[PET-OMAD-S (machine-learned potential)] Au4Ag7Sb (C2/m), (100) surface, 13.0 Å film: surface energy = 1.15 J m⁻²
[PBEsol] Ga3AlP3As (Pm), neutral Ga-on-P antisite (next to 2 Al and 2 Ga), 32-atom cell, from the pure elements: E_form = 3.02 eV
[TM] V4MoCr3 intermetallic (No. 47), Cr(Mo)× defect, 32 atoms/cell: mean density of states in a window of roughly ±0.4 eV centred on E_F = 1.042 states/eV per atom
[HSE06] CoPtCuAl5 intermetallic, (110) thin film, ≈8-Å-thick layer (remark: doubtful): work function Φ = 4.66 eV